Simulation summary

Hf2TiN2O [No. 139] / SevenNet-l3i5 (machine-learned potential) / frequency of the lowest Γ-point optical mode (negative values denote imaginary frequencies): 97.86 1/cm
fluorite-type CoSi2 [Fm-3m] / GFN1-xTB (tight binding) / frequency of the lowest Γ-point optical mode (negative values denote imaginary frequencies): 307.8 1/cm
TaN [No. 194] / LDA / frequency of the lowest Γ-point optical mode (negative values denote imaginary frequencies): 126.1 1/cm
γ-TiCu [P4/nmm], at 2 GPa / GGA-PBE / frequency of the lowest Γ-point optical mode (negative values denote imaginary frequencies): 176.7 1/cm
GaN [No. 194] / rev-vdW-DF2 (remark: doubtful) / frequency of the lowest Γ-point optical mode (negative values denote imaginary frequencies): 13.15 1/cm
GeSi3O8 [No. 47], strained +2.25% in shear between [001] and [100] / rigid-ion Morse (force field) / frequency of the lowest Γ-point optical mode (negative values denote imaginary frequencies): 130.2 1/cm
Cd3SSe2 [No. 119] / GGA-PBEsol / frequency of the lowest Γ-point optical mode (negative values denote imaginary frequencies): 39.69 1/cm
HfSTe, two-dimensional crystal, ε_biax = -0.5% in plane / GGA-PBEsol / frequency of the lowest Γ-point optical mode (negative values denote imaginary frequencies): 89.95 1/cm